Formula  System  Functional  Remark  Quadrupole coupling C_Q of ⁷¹Ga [MHz]
a-InGaZnO4 model prepared by cooling at 270 K/ps  Ga atom (bonded to 5 O at 1.87 to 2.01 Å), undefected host, quenched structure no. 8  LAK on r²SCAN geometries  such values missed their lab check; a learned potential made the glass  13.6